{"compound": "cubic Ni(100)/rhombohedral NaTmS2(10-14) contact", "method": "r²SCAN+rVV10 with HSE06 band edges", "remark": "this method failed a lab check: a barrier's change between two metals on one substrate; 4f levels left out", "barrier height ΦBn [eV]": 0.711, "barrier height ΦBp [eV]": 2.46}